r²SCAN gives tetragonal YPaO₄ [I4₁/amd] a computed bandgap energy of 3.22 eV.
r2SCAN+rVV10 predicts that cubic AcCu₂In [Fm3̄m] has a computed bandgap energy of 0.00 eV.
HSEsol predicts that tetragonal Mg₂ZnN₂ [I4/mmm] has a computed bandgap energy of 2.51 eV.
HSE06 gives monoclinic Ga₃Al₅O₁₂ [Cm] a computed bandgap energy of 5.57 eV.
HSE06 gives SiO(SO3) [Pnma] a computed bandgap energy of 6.69 eV.
HSE06 gives NaSrScBr6 [P-31c] a computed bandgap energy of 4.56 eV.
HSE06 gives trigonal Cs₃NdSb₂O₆ [P3̄m1] (remark: 4f levels left out) a computed bandgap energy of 3.94 eV.
r²SCAN gives CsKMgBr2Cl2 [Pmc21] a computed bandgap energy of 4.96 eV.
r²SCAN predicts that trigonal MgHf₄TiCo₅Sb₅Te [P3m1] has a computed bandgap energy of 0.36 eV.
HSE06 predicts that AcAlO3 [Pm-3m] has a computed bandgap energy of 5.60 eV.
r2SCAN+rVV10 gives MgHgCd2Se4 [I-42m] a computed bandgap energy of 1.11 eV.
r²SCAN predicts that tetragonal CO₂ (carbon dioxide) [P4₂/mnm] has a computed bandgap energy of 7.29 eV.
HSE06 gives tetragonal MgGaAlO₄ [P4₁22] a computed bandgap energy of 5.87 eV.
r2SCAN+rVV10 predicts that tetragonal ErOI [P4/nmm] (remark: 4f levels left out) has a computed bandgap energy of 3.78 eV.